SCAN run on Cr₃Te₅ (Pm3̄m) finished: net magnetization = 1.5 Bohr magnetons per atom